Task: estimate the DFT (PBEsol) result for tetragonal tantalum vanadium selenide (TaVSe5) (space group I4mm) (at 1.5 GPa).
Answer: lattice parameter along the a axis 6.571 Å, c lattice constant 11.37 Å, volumetric mass density 4.241 g/cm³, mean distance to the closest neighbouring atom 2.312 Å, smallest first-neighbour distance of selenium 2.253 Å and largest Se–ligand distance in the first coordination shell 2.439 Å